DFT results

- H-adsorbed RuAl(110) (θ = 8.0 H/nm², initially adsorbate-free surface), 1.00 nm² cell: r2SCAN+rVV10 (remark: from a provisional projection; r2SCAN+rVV10's magnetism here may be an artefact) mean H-Ru ICOHP (added H bonded to 1 Al and 2 Ru) -1.77 eV, mean H-Ru bond order ICOBI (added H bonded to 1 Al and 2 Ru) 0.25, mean H-Al ICOHP (added H bonded to 1 Al and 2 Ru) -2.10 eV, mean H-Al bond order ICOBI (added H bonded to 1 Al and 2 Ru) 0.27